{"compound": "ZnO (zinc monoxide)", "system": "Ir substituting for Zn (IrZn), charge +1, spin 1, about Cs symmetry, nucleus: Zn with 4 O at 1.96 to 1.99 Å, 3.19 Å from the atom with the most spin, mean of 2 alike", "method": "PBEsol on HSE06 geometries", "CQ(⁶⁷Zn) [MHz]": 8.64, "integrated spin magnetization in the atom's Voronoi volume [electrons]": 0.015}
{"compound": "alpha-aluminum(III) oxide", "space_group": "R-3c", "system": "Zn–N complex (ZnAl–NO), charge -1, spin 1/2, about C1 symmetry, nucleus: Zn with 5 O at 1.94 to 2.19 Å and 1 N at 2.20 Å, part of the defect, 2.2 Å from the atom with the most spin", "method": "r2SCAN on HSE06 geometries", "CQ(⁶⁷Zn) [MHz]": 14.7, "integrated spin magnetization in the atom's Voronoi volume [electrons]": 0.051}
{"compound": "zinc-blende Si₀.₅Ge₀.₅", "system": "Zn substituting for Si (ZnSi), an ordered alloy, charge -1, spin 1/2, about Cs symmetry, nucleus: Zn with 4 Ge at 2.38 to 2.50 Å, part of the defect, 2.5 Å from the atom with the most spin", "method": "HSE", "remark": "probably depends on the cell's size", "CQ(⁶⁷Zn) [MHz]": 25.2, "quadrupole asymmetry parameter": 0.03, "integrated spin magnetization in the atom's Voronoi volume [electrons]": 0.093, "integrated s spin density inside the atomic PAW sphere [electrons]": -0.001, "l = 1 component of the spin population in the atom's PAW sphere [electrons]": 0.042, "atomic d spin population ρd (PAW sphere) [electrons]": 0.008}
{"compound": "bixbyite diindium trioxide", "space_group": "Ia-3", "system": "Zn–Ti complex (ZnIn–TiIn), charge +1, spin 1/2, on the In site with 6 O at a mean 2.19 Å and the In site with 6 O at a mean 2.19 Å, about C1 symmetry, nucleus: Zn with 4 O at 1.98 to 2.13 Å, part of the defect, 2.68 Å from the atom with the most spin", "method": "HSE", "remark": "a lower, rearranged state exists", "CQ(⁶⁷Zn) [MHz]": -9.16, "quadrupole asymmetry parameter": 0.77, "integrated spin magnetization in the atom's Voronoi volume [electrons]": 0.001, "integrated s spin density inside the atomic PAW sphere [electrons]": -0.004, "l = 1 component of the spin population in the atom's PAW sphere [electrons]": -0.004, "atomic d spin population ρd (PAW sphere) [electrons]": 0.010}